DFT results

r²SCAN+U gives layered Li2MnO3 in C2/m, no. 12 a theoretical density of 3.93 g/cc and a ΔE vs. competing phases of -82 meV per atom. Experiment gives it a density of 3.9 g/cm³ (monoclinic).
r²SCAN+rVV10 predicts that BaCdSb2Yb in Cmc21, no. 36 has a theoretical density of 6.87 g/cc, a ΔE vs. competing phases of -28 meV per atom, a cohesive energy per atom of 3.33 eV atom⁻¹ and a total DOS at the Fermi energy of 0.26 per eV per atom.
r²SCAN+rVV10 predicts that AlAuSe2 in R-3m, no. 166 has a theoretical density of 7.04 g/cc, a ΔE vs. competing phases of 48 meV per atom and a cohesive energy per atom of 3.84 eV atom⁻¹.
r²SCAN+rVV10 predicts that LiBr3·H2O in Cm, no. 8 has a theoretical density of 2.85 g/cc and a cohesive energy per atom of 2.85 eV atom⁻¹.
r²SCAN+rVV10 gives AcH3 in P63/m a theoretical density of 5.37 g/cc, a ΔE vs. competing phases of 144 meV per atom and a cohesive energy per atom of 3.27 eV atom⁻¹.
r2SCAN predicts that AgCaMg2 in Pnma, no. 62 has a theoretical density of 3.32 g/cc, a ΔE vs. competing phases of -4 meV per atom, a cohesive energy per atom of 2.31 eV atom⁻¹ and a total DOS at the Fermi energy of 0.37 per eV per atom.
r2SCAN gives YPO4 in I-42m a theoretical density of 4.30 g/cc, a ΔE vs. competing phases of 81 meV per atom and a cohesive energy per atom of 6.36 eV atom⁻¹. Measurements on YPO4 (xenotime, I41/amd) find a density of 4.25 g/cm³.
r²SCAN+rVV10 predicts that BaCuP in P213 has a theoretical density of 5.67 g/cc, a ΔE vs. competing phases of 19 meV per atom and a cohesive energy per atom of 4.18 eV atom⁻¹.
r2SCAN gives CuSiSr in P213, no. 198 a theoretical density of 4.48 g/cc, a ΔE vs. competing phases of 36 meV per atom, a cohesive energy per atom of 3.82 eV atom⁻¹ and a total DOS at the Fermi energy of 0.36 per eV per atom.
r2SCAN predicts that B2O6RbTa in Pmn21, no. 31 has a theoretical density of 4.56 g/cc, a ΔE vs. competing phases of -8 meV per atom and a cohesive energy per atom of 6.59 eV atom⁻¹.
r²SCAN+D4 predicts that ZrCl in R-3m has a theoretical density of 4.57 g/cc, a ΔE vs. competing phases of -60 meV per atom and a total DOS at the Fermi energy of 0.22 per eV per atom.
r2SCAN gives Ca4F7H in Pm, no. 6 a theoretical density of 3.30 g/cc, a ΔE vs. competing phases of 37 meV per atom and a cohesive energy per atom of 5.16 eV atom⁻¹.